According to r²SCAN+rVV10, FrRuF6 in R-3 has a ΔHf of -2.41 eV atom⁻¹.

According to HISS, orthorhombic Sn₃Se₄ in Pbam (keeping the Pb₃Se₄ lattice) (remark: doubtful: it relaxed to a cell whose proportions differ from the given one's by over 8%) has a theoretical energy band gap of 0.55 eV.